Computed values

At the r2SCAN+rVV10//PBE0-D3(BJ) level, the gas-phase reaction CH3NCNCH3 → CH3NCN + CH3 shows an enthalpy of reaction at 298 K of 268.4 kJ/mol.
According to CCSD(T)//ωB97X-D3(BJ), the gas-phase ligand exchange Al(CH3CH(CH3)O)(CH3)2 + Zn(C2H5)2 → Al(CH3CH(CH3)O)(C2H5)(CH3) + Zn(C2H5)(CH3) (remark: not checked against measurements) has a ΔH_rxn at 298 K of 0.1 kJ/mol.
According to CCSD(T)//PBE0-D3(BJ), the gas-phase reaction BiH2Me → BiH + CH4 (remark: not checked against measurements; spin-orbit coupling is treated only roughly) has an enthalpy of reaction at 298 K of -29.0 kJ/mol.
According to RPBE//PBE0-D3(BJ), the gas-phase reaction cod → cyclo[CH2CHCHCH2CHCHCHCH] + H2 (cod: 1,5-cyclooctadiene) (remark: not checked against measurements) has an enthalpy of reaction at 298 K of 85.8 kJ/mol.
At the ωB97M-V//ωB97X-D3(BJ) level, the gas-phase ligand-exchange reaction SiH₂I₂ + SiH₂Cl₂ → SiHClI₂ + SiH₃Cl (remark: not checked against measurements) shows a ΔH_rxn at 298 K of 5.9 kJ/mol, a Gibbs free energy of reaction at 100 °C and 1 bar of 5.9 kJ/mol, a Gibbs free energy of reaction at 200 °C and 1 bar of 6.0 kJ/mol, a Gibbs free energy of reaction at 300 °C and 1 bar of 6.1 kJ/mol and a Gibbs free energy of reaction at 400 °C and 1 bar of 6.3 kJ/mol.
At the ωB97M-V//PBE0-D3(BJ) level, the gas-phase reaction HfCp(OiPr)3 → HfCp(OH)(OiPr)2 + propene (remark: not checked against measurements) shows an enthalpy of reaction at 298 K of 70.5 kJ/mol, a ΔG (298 K, 1 bar) of 11 kJ/mol, a ΔG (500 K, 1 bar) of -31 kJ/mol and a ΔG (700 K, 1 bar) of -75 kJ/mol.
At the RPBE//PBE0-D3(BJ) level, the gas-phase reaction Al(dmap)Cl2 → AlCl2 + dmap (dmap: 1-dimethylamino-2-propoxide) (remark: not checked against measurements) shows an enthalpy of reaction at 298 K of 462.2 kJ/mol.
According to PW6B95-D3(BJ)//ωB97X-D3(BJ), the gas-phase reaction Si(CH3)3(OCH3) + Si(OH)2(OSiH3)2 → Si(CH3)3(OSi(OH)(OSiH3)2) + CH3OH (second reactant: a molecular model of a geminal silanol; surface modeled: silica) (remark: not checked against measurements) has a ΔH_rxn at 298 K of -27.0 kJ/mol.
According to ωB97M-V//PBE0-D3(BJ), the gas-phase reaction SiH3Cl → SiH2Cl + H (remark: not checked against measurements) has an enthalpy of reaction at 298 K of 386.1 kJ/mol.
At the PW6B95-D3(BJ)//ωB97X-D3(BJ) level, the gas-phase silylation reaction HfI₄ + Si₂H₆ → Hf(SiH₃)I₃ + SiH₃I (remark: not checked against measurements) shows a ΔH_rxn at 298 K of 113.3 kJ/mol.
At the PW6B95-D3(BJ)//ωB97X-D3(BJ) level, the gas-phase reaction of Ru(CO)₄ with HCl giving the oxidative-addition product RuHCl(CO)₄ (remark: the same calculation in ωB97M-V missed its lab check on transition metals' reaction enthalpies) shows a ΔH_rxn at 298 K of -121.4 kJ/mol.
According to ωB97M-V//PBE0-D3(BJ), the gas-phase reaction TiCp(OMe)3 + HF → TiCpF(OMe)2 + MeOH (remark: not checked against measurements) has an enthalpy of reaction at 298 K of -49.0 kJ/mol, a ΔG (298 K, 1 bar) of -53 kJ/mol, a ΔG (500 K, 1 bar) of -57 kJ/mol and a ΔG (700 K, 1 bar) of -61 kJ/mol.